With DFT (r2SCAN), we obtain for a (11-20)-oriented ScSH surface [P-6m2, #187] (5.2 Å thin film) a γ_surf of 1.36 J/m².